Task: estimate the HSE06 on r2SCAN geometries result for an O atom (bonded to 1 In, 1 Ga and 1 Zn; to 1 Ga and 2 Zn without the defect; 3.86 Å from the defect) at interstitial H (charge +1; as a hydroxyl; nearest metals Ga at 2.4 Å, In at 2.6 Å, Zn at 2.7 Å, Zn at 2.7 Å and Ga at 2.9 Å) in amorphous InGaZnO4 cooled from the melt at 3 K/ps (remark: such values missed their lab check; a learned potential made the glass).
Answer: ¹⁷O quadrupolar coupling constant C_Q 5.58 MHz